compound  space group  system  measured  method  result
Ir3Si2  P-3m1, #164  -  Ir3Si2 (hexagonal, P63/mmc): density = 15.22 g/cm³  r²SCAN  length of lattice vector a 3.982 Å; unit-cell parameter c 5.134 Å; density 14.90 g/cc; average nearest-neighbor distance 2.412 Å
CdPbGeO4  Pmc2_1, #26  -  -  r²SCAN  length of lattice vector a 3.295 Å; unit cell dimension b 9.926 Å; unit-cell parameter c 5.979 Å; density 7.747 g/cc; average nearest-neighbor distance 2.089 Å
TlSbTeO6  P312  +2% biaxial strain in the (0001) plane  -  r²SCAN  length of lattice vector a 5.366 Å; unit-cell parameter c 6.148 Å; density 5.955 g/cc; average nearest-neighbor distance 2.067 Å; minimum first-shell coordination distance d_min of Te 1.959 Å; maximum distance from Te to its first-shell neighbors 1.959 Å
zinc-blende CdS  -  uniaxial [111] strain of +1.5%  unstrained CdS (cubic, F-43m): density = 4.82 g/cm³; unstrained CdS (zincblende, F-43m): a = 5.83 Å (300 K)  r²SCAN  length of lattice vector a 5.895 Å; density 4.686 g/cc; average nearest-neighbor distance 2.551 Å; minimum first-shell coordination distance d_min of Cd 2.551 Å; maximum distance from Cd to its first-shell neighbors 2.557 Å; strain averaged over the two transverse directions -0.470 %
alpha-B  R-3m  +0.75% uniaxial strain along [11-20]  unstrained B (black): density = 2.34 g/cm³; unstrained B (α-rhombohedral, R-3m): a = 4.91, c = 12.57 Å  r²SCAN  length of lattice vector a 4.901 Å; unit-cell parameter c 12.51 Å; density 2.472 g/cc; average nearest-neighbor distance 1.721 Å; minimum first-shell coordination distance d_min of B 1.668 Å; maximum distance from B to its first-shell neighbors 2.044 Å
Cs2MoOBr5  I4mm, #107  (001) in-plane biaxial strain of -3%  -  HSE06  length of lattice vector a 7.505 Å; unit-cell parameter c 11.19 Å; density 4.095 g/cc; average nearest-neighbor distance 2.645 Å; minimum first-shell coordination distance d_min of Cs 3.761 Å; maximum distance from Cs to its first-shell neighbors 3.866 Å
GaAl2P3  P3m1, #156  uniaxial [0001] strain of -2.4%  -  r²SCAN  length of lattice vector a 3.884 Å; unit-cell parameter c 9.236 Å; density 2.981 g/cc; average nearest-neighbor distance 2.338 Å; minimum first-shell coordination distance d_min of Al 2.335 Å; maximum distance from Al to its first-shell neighbors 2.361 Å
TiIrRhIn  I-4m2, #119  (001) in-plane biaxial strain of -0.5%  -  r²SCAN  length of lattice vector a 4.198 Å; unit-cell parameter c 7.039 Å; density 12.25 g/cc; average nearest-neighbor distance 2.739 Å; minimum first-shell coordination distance d_min of Ti 2.739 Å; maximum distance from Ti to its first-shell neighbors 2.969 Å
InGa2P2As  I-4m2, #119  P = 0.5 GPa  -  r²SCAN  length of lattice vector a 3.993 Å; unit-cell parameter c 17.06 Å; density 4.774 g/cc; average nearest-neighbor distance 2.419 Å; minimum first-shell coordination distance d_min of In 2.527 Å; maximum distance from In to its first-shell neighbors 2.527 Å
PbCd3S4  Cm, #8  -  -  HSE06  length of lattice vector a 15.10 Å; unit cell dimension b 4.257 Å; unit-cell parameter c 6.971 Å; density 5.272 g/cc; average nearest-neighbor distance 2.563 Å; ∠(a, c) of the conventional cell 109.0 deg
Mg2ScZn  F-43m, #216  -  -  r²SCAN  length of lattice vector a 6.792 Å; density 3.370 g/cc; average nearest-neighbor distance 2.941 Å
Ga2Se2Te  R-3m, #166  (0001) in-plane biaxial strain of -0.5%  -  r2SCAN+rVV10  length of lattice vector a 3.757 Å; unit-cell parameter c 28.79 Å; density 6.016 g/cc; average nearest-neighbor distance 2.583 Å; minimum first-shell coordination distance d_min of Te 2.960 Å; maximum distance from Te to its first-shell neighbors 2.960 Å